When EtOH adsorbed on Pt(111), with a quarter layer of O in fcc hollows (2×2) (adsorbed without dissociation, 0.94/nm²) is calculated with r2SCAN+rVV10, the shortest O-Pt bond length between adsorbate and surface is 2.29 angstrom, the H-bond distance (shortest), adsorbate O-H donor, H···O acceptor is 2.12 angstrom, the largest C-O bond length change, adsorbed minus free molecule is 0.030 angstrom and the largest O-H bond length change, adsorbed minus free molecule is 0.010 angstrom.